Calculated properties

r2SCAN meta-GGA run on Sr2CaSi2O7 (space group P-421m), (211) surface finished: surface energy σ = 0.9 J m-2
r2SCAN+rVV10 run on Tl3In2O5(OH)5 (space group Pm), (100) surface finished: surface energy σ = 0.9 J m-2
r2SCAN+rVV10 run on AgCu2AsS4 (space group I-42m), (101) surface finished: surface energy σ = 0.5 J m-2
r2SCAN meta-GGA run on cubic RbNa2P(100) surface (space group Fm-3m, no. 225) (remark: may be polar) finished: surface energy σ = 0.7 J m-2
r2SCAN meta-GGA run on Ba4Mn2ScSbO10F (space group I41md), (101) surface (remark: may be polar) finished: surface energy σ = 1.0 J m-2
r2SCAN+U run on orthorhombic Ni2FeSbO6(001) surface (space group Pna21, no. 33) finished: surface energy σ = 1.0 J m-2
r2SCAN+D4 run on orthorhombic LiCdBi(101) surface (space group Pnma, no. 62) (remark: perhaps lowered by a distortion) finished: surface energy σ = 0.4 J m-2
r2SCAN meta-GGA run on rhombohedral Ti2W2C3(01-15) surface (space group R-3m, no. 166) finished: surface energy σ = 2.3 J m-2